{"compound": "trigonal Te", "method": "PET-OMat-S (machine-learned potential)", "lowest optical-branch frequency at the BZ center (negative for an imaginary mode) [1/cm]": 78.72}